Simulation summary

the orthorhombic LuZrCdTl5(120) surface (Pmmm, No. 47) was studied in DFT (r2SCAN), where its γ_surf equals 0.55 J/m^2.

Within r²SCAN+rVV10, the triclinic K2NaAgAl4S8(100) surface (P-1, No. 2) is found to have a γ_surf of 0.51 J/m^2.

Within DFT (r2SCAN), the tetragonal HgGaAlGeAs4(102) surface (P-421m, No. 113) is found to have a γ_surf of 0.63 J/m^2.

the triclinic ordered Rb2Te1.5S1.5(100) surface (P1, No. 1) was studied in r²SCAN+rVV10 (remark: perhaps lowered by a distortion), where its γ_surf equals 0.40 J/m^2.